Computed values

crystal, symmetry, theory, calculated lowest direct band-gap energy E_dir [eV]
CdPbSTe, "R3m, #160", GW (G₀W₀@r2SCAN), 2.007